Calculated properties

1. PbHg2S3 (Cc): r2SCAN0 calculated smallest direct gap 2.977 eV, median energy of the optical transitions 5.977 eV
2. Li6UO6 (R-3m), +3% uniaxial strain along [1-100]: PBEsol calculated smallest direct gap 2.181 eV